1. low-density amorphous InGaZnO$_{4}$ (5.24 g/cm³), Zn atom (with a share of the trapped electrons; neighbours O at 2.03, 2.13 and 2.15 Å; nearest metal Ga at 2.51 Å; 1.64 Å from the defect) at an O vacancy holding one H (charge -1; as H on metal; the missing O was bonded to 1 Ga and 2 Zn; nearest metals Zn at 1.6 Å, Ga at 1.7 Å, Zn at 2.1 Å, Zn at 2.8 Å and Zn at 3.7 Å): r2SCAN meta-GGA (remark: not checked against measurements; a learned potential made the glass; it may ionize in a larger cell; metals trap two of the electrons, and in HSE06 such forms are almost never as stable as charge +1; without the cell's charged background, about 0.2 eV higher per unit of positive charge; with the core hole its sign may differ) initial-state Zn 1s core-level shift (CLS) from the mean Zn binding energy in the defect-free film 0.52 eV, change in the atom's initial-state Zn 1s binding energy on introducing the defect 0.42 eV